DFT results

* LiGa3 [Pm-3m], (111) facet, 9.3-Å-thick slab: PET-OMat-S (machine-learned potential) γ_surf 0.46 J/m^2
* Ag12In2GaSn [I4/mmm]: rSCAN calculated VBM–CBM gap 0.00 eV
* WC-type niobium mononitride [P-6m2], (11-20) facet, 10.2-Å-thick slab: LDA electronic density of states near the Fermi level (within about 0.2 eV) 0.455 states/eV per atom
* t-hafnia, (100) facet, 3.6-Å-thick slab: HSE06@PBE valence band maximum below the vacuum level 7.30 eV
* zinc-blende cadmium selenide [F-43m]: r2SCAN compression modulus 52 GPa [observed: CdSe (P63mc): bulk modulus 53.2 GPa (ultrasonics)]
* L10 NiFe [P4/mmm], (110) surface, 5.2 Å film: r2SCAN net spin moment 1.81 μB per atom
* LaMnSi2 [Cmcm], V_La^{0}, 32-atom supercell: LAK electronic density of states near the Fermi level (within about 0.4 eV) 0.505 states/eV per atom, near-EF spin polarization -12.81 %, cell spin magnetic moment 24.19 Bohr magnetons, max. atomic spin moment ms 3.267 Bohr magnetons
* chalcopyrite AgInS2 [I-42d], Zn substituting for Ag, 1 in 8: MACE-MPA-0 (machine-learned potential) energy of substitution -0.66 eV
* Li4Nb3Mn3Te2O16 [Cm], Mn_Li^{0} (site 4 of 4), 28-atom supercell: PBE0 (remark: not the ground state) calculated ε(lowest unoccupied) − ε(highest occupied) 1.749 eV, cell spin magnetic moment 20 Bohr magnetons, max. atomic spin moment ms 4.156 Bohr magnetons
* TiSSe, neutral S-on-Se antisite in a sheet, 36-atom cell: HSE06 (remark: doubtful: this k-mesh is coarse for a metal) workfunction 5.29 eV
* HfZrN [Pmn21], (100) facet, 6.6-Å-thick slab: PBE γ_surf 2.24 J/m^2
* tantalum monocarbide (TaC), (001) film, with a thickness of about 11 Å: PBEsol calculated VBM–CBM gap 0.00 eV